compound; symmetry; system; method; result
Ti2WCu4Al; No. 11; (100) surface plane, 11.6 Å thick film; DFT (PBEsol); density of electronic states g(E) within roughly 0.2 eV on either side of the Fermi level 0.923 states/eV per atom
PbCdSn2Te4; No. 12; (010) surface plane, 4.4 Å thick film; r2SCAN meta-GGA; E_vac − E_CBM 3.73 eV
Mn2Co5Ni; No. 65; -; DFT (PBEsol); "density of electronic states g(E) within roughly 0.4 eV on either side of the Fermi level 1.472 states/eV per atom; electron spin polarization in an energy window around E_F 38.66 %; highest spin moment of any atom 2.207 Bohr magnetons"
Co3Ag; P-6m2; (11-20) surface, 7.7 Å film; HSE06 hybrid DFT; "density of electronic states g(E) within roughly 0.2 eV on either side of the Fermi level 0.235 states/eV per atom; electron spin polarization in an energy window around E_F -6.96 %; highest spin moment of any atom 2.193 Bohr magnetons"